Computed values

[r2SCAN-D4//ωB97M-V] gas-phase reaction Y(NEtMe)3 + H2O → Y(NEtMe)2(OH) + HNEtMe (remark: not checked against measurements; the saddle lies below the separated products; the reactants first form a complex; the barrier from the reactants' complex may be much higher): one-step enthalpic barrier at 298 K, measured from the isolated reactants = -92.0 kJ/mol
[PBE0-D3(BJ)] gas-phase reaction InH2(SiH3) → InH + SiH4 (remark: not checked against measurements): one-step enthalpy of the transition state relative to the reactants at 298 K = 133.7 kJ/mol, single-step entropy of activation, ΔS‡, at 298 K and 1 bar = -31 J/(mol K)
[PW6B95-D3(BJ)//ωB97X-D3(BJ)] gas-phase oxidative addition Ru(chd)(CO)2 + NH3 → RuH(NH2)(chd)(CO)2, chd: 1,3-cyclohexadiene (remark: the same calculation in ωB97M-V missed its lab check on activation energies; part of the path wasn't followed, so the barrier may be higher): activation enthalpy at 298 K relative to the separated reactants on the singlet surface = 105.1 kJ/mol
[rev-vdW-DF2//PBE0-D3(BJ)] gas-phase reaction Al(C2H5)2(dmap) → Al(CH3N(CH3)CHCH(CH3)O)(C2H5) + C2H6, dmap: 1-dimethylamino-2-propoxide (remark: the same calculation in ωB97M-V missed its lab check on main-group barriers): Eyring activation enthalpy at 298 K (single step) = 224.0 kJ/mol
[ωB97M-V//PBE0-D3(BJ)] gas-phase reaction ZnH(OMe) → ZnH2 + HCHO (remark: not checked against measurements): one-step enthalpy of the transition state relative to the reactants at 298 K = 152.4 kJ/mol, single-step Gibbs free energy barrier at 298 K and 1 bar = 155 kJ/mol, single-step Gibbs free energy barrier at 500 K and 1 bar = 156 kJ/mol, single-step Gibbs free energy barrier at 700 K and 1 bar = 157 kJ/mol
[r2SCAN-D4//ωB97X-D3(BJ)] addition MoO2I2(g) + H2(g) → Mo(OH)2I2(g) (remark: not checked against measurements): activation enthalpy at 298 K relative to the separated reactants on the singlet surface = 200.6 kJ/mol
[PBE0-D3(BJ)] gas-phase reaction BCl2(OEt) → BHCl2 + MeCHO (remark: not checked against measurements): one-step enthalpy of the transition state relative to the reactants at 298 K = 230.1 kJ/mol, single-step entropy of activation, ΔS‡, at 298 K and 1 bar = -2 J/(mol K)
[CCSD(T)//ωB97X-D3(BJ)] vapor-phase conversion of Ga(CH3)3 and BCl3 into Ga(CH3)2Cl and BCl2CH3 by exchange of ligands (remark: not checked against measurements; its basis overbinds saddles with such heavy atoms, so the barrier is probably too low): activation enthalpy at 298 K relative to the separated reactants on the singlet surface = 20.7 kJ/mol
[PW6B95-D3(BJ)//ωB97X-D3(BJ)] gas-phase reaction MoCl5 + SiF(OSiH3)3 → MoCl4F + SiCl(OSiH3)3, second reactant: a molecular model of a fluoride; surface modeled: silica (remark: not checked against measurements): activation enthalpy at 298 K relative to the separated reactants on the doublet surface = 73.7 kJ/mol
[rev-vdW-DF2//PBE0-D3(BJ)] gas-phase reaction CH3NH2 → CH2NH + H2 (remark: the same calculation in ωB97M-V missed its lab check on main-group barriers): Eyring activation enthalpy at 298 K (single step) = 391.2 kJ/mol
[ωB97M(2)//PBE0-D3(BJ)] gas-phase reaction Si(CH3)3(OC(CF3)(CHC(CF3)(O))) → Si(CH3)3(OH) + CF3CCC(CF3)O (remark: the same calculation in ωB97M-V missed its lab check on main-group barriers): Eyring activation enthalpy at 298 K (single step) = 307.8 kJ/mol
[ωB97M-V//ωB97X-D3(BJ)] abstraction reaction TaBr5 + H → TaBr4 + HBr in the gas phase (remark: this method missed its lab check on activation energies; strong spin-orbit coupling is left out): activation enthalpy at 298 K relative to the separated reactants on the doublet surface = 12.7 kJ/mol
[r2SCAN-D4//PBE0-D3(BJ)] gas-phase reaction SiH3(nBu) → SiH4 + C4H8, C4H8: 1-butene (remark: not checked against measurements): one-step enthalpy of the transition state relative to the reactants at 298 K = 289.2 kJ/mol
[CCSD(T)//PBE0-D3(BJ)] gas-phase reaction RuF3 + SiH4 → RuHF2 + SiH3F (remark: not checked against measurements; the reactants first form a complex; oxidative addition wasn't searched): one-step enthalpic barrier at 298 K, measured from the isolated reactants = -40.3 kJ/mol
[r2SCAN-D4//PBE0-D3(BJ)] gas-phase reaction SiH3(NsBu2) + NH3 → SiH3(NH2) + HNsBu2 (remark: not checked against measurements; the barrier from the reactants' complex may be much higher): one-step enthalpic barrier at 298 K, measured from the isolated reactants = 103.4 kJ/mol
[ωB97M-V//ωB97X-D3(BJ)] gas-phase oxidative addition WCp2 + CH4 → WH(CH3)Cp2 (remark: this method missed its lab check on activation energies; strong spin-orbit coupling is left out): ΔH‡(298 K) relative to separated reactants on the triplet surface = 168.6 kJ/mol
[PBE0-D3(BJ)//ωB97X-D3(BJ)] gas-phase insertion Pt(MeCp)(CH3)3 + SiCl2 → Pt(SiCl2CH3)(MeCp)(CH3)2 (remark: the same calculation in ωB97M-V missed its lab check on activation energies): activation enthalpy at 298 K relative to the separated reactants on the singlet surface = 72.8 kJ/mol
[ωB97M(2)//PBE0-D3(BJ)] gas-phase reaction SnCl3(NEt2) → SnHCl3 + EtN=CHMe (remark: not checked against measurements): one-step enthalpy of the transition state relative to the reactants at 298 K = 226.1 kJ/mol
[r2SCAN-D4//ωB97X-D3(BJ)] gas-phase reaction SiCl(CH3)3 + B(OH)(OSiH3)2 → Si(CH3)3(OB(OSiH3)2) + HCl, second reactant: a molecular model of boron's hydroxyl; surface modeled: silica (remark: not checked against measurements): activation enthalpy at 298 K relative to the separated reactants on the singlet surface = 119.1 kJ/mol
[ωB97M(2)//PBE0-D3(BJ)] gas-phase reaction Hf(OMe)3(OiPr) → Hf(OH)(OMe)3 + propene (remark: not checked against measurements): one-step enthalpy of the transition state relative to the reactants at 298 K = 266.0 kJ/mol
[ωB97M(2)//PBE0-D3(BJ)] gas-phase reaction MoHF3 → MoF2 + HF (remark: not checked against measurements; the products need a change of spin): one-step enthalpy of the transition state relative to the reactants at 298 K = 278.9 kJ/mol
[ωB97M-V//PBE0-D3(BJ)] the gas-phase reaction Sn(OiPr)4 + H2O → Sn(OH)(OiPr)3 + iPrOH (remark: not checked against measurements; the saddle lies below the separated products; the reactants first form a complex; the barrier from the reactants' complex may be much higher): one-step enthalpic barrier at 298 K, measured from the isolated reactants = -6.2 kJ/mol, Δ‡G (one step, 298 K, 1 bar, from separated reactants) = 36 kJ/mol, Δ‡G (one step, 500 K, 1 bar, from separated reactants) = 66 kJ/mol, Δ‡G (one step, 700 K, 1 bar, from separated reactants) = 95 kJ/mol
[r2SCAN-D4//ωB97X-D3(BJ)] gas-phase reaction MoCp2 + SiH3OH → MoH(OSiH3)Cp2, second reactant: a molecular model of a lone silanol, in its smallest model; surface modeled: silica (remark: not checked against measurements): activation enthalpy at 298 K relative to the separated reactants on the singlet surface = 13.8 kJ/mol
[CCSD(T)//PBE0-D3(BJ)] the gas-phase reaction Si(OMe)3(OEt) → Si(OH)(OMe)3 + C2H4 (remark: not checked against measurements): one-step enthalpy of the transition state relative to the reactants at 298 K = 265.3 kJ/mol
[PBE0-D3(BJ)//ωB97X-D3(BJ)] abstraction reaction SiH2I2 + H → SiH2I + HI in the gas phase (remark: the same calculation in ωB97M-V missed its lab check on activation energies; the saddle lies below the separated products): activation enthalpy at 298 K relative to the separated reactants on the doublet surface = 4.0 kJ/mol
[ωB97M-V//PBE0-D3(BJ)] gas-phase reaction RuCp(allyl)(CO) + H2 → RuCpH(CO) + propene (remark: not checked against measurements; oxidative addition wasn't searched): one-step enthalpic barrier at 298 K, measured from the isolated reactants = 190.6 kJ/mol, Δ‡G (one step, 298 K, 1 bar, from separated reactants) = 221 kJ/mol, Δ‡G (one step, 500 K, 1 bar, from separated reactants) = 243 kJ/mol, Δ‡G (one step, 700 K, 1 bar, from separated reactants) = 266 kJ/mol
[PW6B95-D3(BJ)//ωB97X-D3(BJ)] gas-phase reaction Hf(CH3O)(MeCp)2(CH3) + cyclo[OSiH2OSiH2] → Hf(OSiH2OSiH2CH3)(CH3O)(MeCp)2, second reactant: a molecular model of a siloxane ring of two Si; surface modeled: silica (remark: not checked against measurements): activation enthalpy at 298 K relative to the separated reactants on the singlet surface = 12.7 kJ/mol
[ωB97M-V//ωB97X-D3(BJ)] protonolysis reaction TaCl5(g) + HI(g) → TaCl4I(g) + HCl(g) (remark: this method missed its lab check on activation energies): activation enthalpy at 298 K relative to the separated reactants on the singlet surface = 30.6 kJ/mol
[ωB97M-V//ωB97X-D3(BJ)] gas-phase silylation Ru(C2H5)Cp(CO)2 + SiH4 → Ru(C2H5)(SiH3)(CO)2 + CpH (remark: not checked against measurements): activation enthalpy at 298 K relative to the separated reactants on the singlet surface = 182.4 kJ/mol
[r2SCAN-D4//ωB97X-D3(BJ) (ωB97X-V for some structures)] gas-phase ligand exchange between Mo(N(CH3)2)4 and SiH4 yielding Mo(N(CH3)2)3(SiH3) and HN(CH3)2 (remark: not checked against measurements): activation enthalpy at 298 K relative to the separated reactants on the singlet surface = 101.3 kJ/mol
[CCSD(T)//PBE0-D3(BJ)] the gas-phase reaction Ta(CH3O)5 → Ta(CH3O)3(HCHO) + CH3OH (remark: the same calculation in ωB97M-V missed its lab check on main-group barriers): Eyring activation enthalpy at 298 K (single step) = 190.2 kJ/mol
[ωB97M-V//PBE0-D3(BJ)] the gas-phase reaction HfCl3(NiPr2) → HfCl3(NHiPr) + propene (remark: not checked against measurements): one-step enthalpy of the transition state relative to the reactants at 298 K = 283.5 kJ/mol, single-step Gibbs free energy barrier at 298 K and 1 bar = 278 kJ/mol, single-step Gibbs free energy barrier at 500 K and 1 bar = 275 kJ/mol, single-step Gibbs free energy barrier at 700 K and 1 bar = 272 kJ/mol